Calculated properties

Compound & Space group & System & Method & Distance from the Ca atom to its nearest neighbour, S (charge 0) [Å] & Displacement of the Ca atom from the lattice site (charge 0) [Å] \\
\hline
Ge$_4$Se$_3$S & No. 2 & Ca substitutional on Ge, an ordered alloy, on the 2i site with 1 S + 2 Se neighbours at a mean 2.53 Å & DD-RSH-CAM & 2.82 & 0.47 \\